triclinic Ge3Si5Sn6 [P1], neutral tin vacancy defect (Vac_{Sn}) (site 6 of 6), 28-atom supercell by r2SCAN => average outward movement of the atoms coordinating the defect site -0.672 Å, displacement d_max of the most displaced host atom 2.499 Å
orthorhombic MoSe8TaW2 [Pmm2], neutral selenium-on-tungsten antisite (Se_{W}) (site 1 of 2), 24-atom supercell by PBE+D3(BJ) => average outward movement of the atoms coordinating the defect site 0.119 Å, displacement d_max of the most displaced host atom 0.151 Å
CuAu-type GaInP2, neutral phosphorus-on-indium antisite (P_{In}), 32-atom supercell, elemental reference states by PBEsol => defect formation enthalpy ΔHf 2.2 eV
hexagonal gallium monophosphide, (11-20) slab, 11.6 Å thick layer by PBE => CBM depth below vacuum 3.9 eV; vs measured: GaP (F-43m): electron affinity 3.61 eV
cubic aluminium (Al) [Fm-3m] by PBE => unit-cell parameter a 4.040 Å, mass per unit volume 2.718 g/cm^3, average distance from each atom to its closest neighbor 2.857 Å, shortest interatomic contact 2.857 Å; vs measured: a = 4.05 Å (99.5% purity), density 2.7 g/cm³ (cast)
Ge4S3Se, two-dimensional (2D) nanosheet by HSE06 => CBM depth below vacuum 2.9 eV
rhombohedral C2HfSi [R3m], gallium dopant on a silicon site (Ga_{Si}), 1 in every 7 substituted by r2SCAN (remark: doubtful: it includes the strain energy of another functional's geometry) => substitutional energy 1.6 eV
rhombohedral AlInO3 [R3c], (11-20) slab, 5.2 Å thick layer by PBE => VBM depth below vacuum 6.4 eV
2H beta-gallium monoselenide by MS2 (remark: doubtful: it includes the strain energy of another functional's geometry) => E_form -0.6 eV/atom; vs measured: GaSe (phase not stated): formation enthalpy -146.4 kJ/mol (298 K)
S2Sb2Se, two-dimensional (2D) nanosheet by PBE => unit-cell parameter a 3.970 Å, length of lattice vector b 6.881 Å, average distance from each atom to its closest neighbor 2.751 Å, separation of the outermost nuclei along the surface normal 6.692 Å, mean Se–neighbor distance (3 nearest neighbors) 3.002 Å, mean S–neighbor distance (3 nearest neighbors) 2.690 Å
orthorhombic Al3As2Sb [Imm2], neutral antimony vacancy defect (Vac_{Sb}), 30-atom supercell, elemental reference states by LDA => defect formation enthalpy ΔHf 3.3 eV
TaPbSe2 [P-6m2], (11-20) surface, 7.0 Å film by PBE => work function 4.3 eV
orthorhombic Al2CoNi2 [Imm2] by EAM (force field) (remark: doubtful: it relaxed to a cell whose proportions differ from the given one's by over 8%) => V/N 12 Å3/atom
SrSi [Cmcm], (100) surface, 9.4 Å film by LDA => average distance from each atom to its closest neighbor 2.783 Å, distance between the top and bottom atomic planes of the slab 7.297 Å, shortest interatomic contact 2.375 Å
monoclinic GeO8Si2Sn [C2] by PBE => V/N 16 Å3/atom
trigonal Al3N4Y [P3m1] by PBE => V/N 12 Å3/atom